In experiments on HfS2 (CdI2 type, P-3m1), the electronic permittivity is 5.3 (in the basal plane, 298 K, infrared reflectance). With DFT (r2SCAN), we obtain for hafnium disulphide (Pa-3, no. 205) an ε_inf of 11.08.